Simulation summary

Within r²SCAN+U, Tb2MgCoO6 (space group P21/c) is found to have a cell volume per atom of 11 Å3/atom.